DFT results

vitreous Ta$_{2}$O$_{5}$, reaction Ta-O + H2S → Ta-SH + H-O of one molecule with one Ta-O bond, reacted state of a reactive Ta–O bond of 1.94 Å, one chosen for a low product, attacked Ta bound to 6 O, leaving O bound to 2 Ta, angle 133° to the bond
functional: r2SCAN+rVV10
remark: a learned potential made the glass; other bonds change too; the attacked bond doesn't fully break
Bader atomic charge Q of the attacked tantalum centre: 2.94 e
Bader charge of the leaving oxygen: -1.26 e
Bader charge of the molecule-derived S: -0.52 e
net Bader charge on the transferring H: 0.66 e